Computed values

crystal & symmetry & system & method & remark & result \\
\hline
monoclinic HfO2 & P21/c, #14 & W substitutional on Hf (WHf), total spin moment of 2 μB in the -2 charge state and 1 μB in the -3 charge state, with a metastable structure in the -2 charge state & HISS & one charge is never the lowest (negative U); the same atoms are lower as another defect; the host also self-traps holes; such values missed their lab check & vertical emission energy if radiative (hole capture at charge -3) 4.62 eV \\
alpha-GaN & - & Ca–H defect pair (Ca_Ga–H_i), N↑ − N↓ equivalent to 1 μB at q = +1 and 0 μB at q = 0 & HSE06 hybrid DFT & such energies were too low in their lab check & vertical emission energy if radiative (electron capture at charge +1) 2.54 eV; vertical photoionization energy (hole release from charge +1) 0.68 eV \\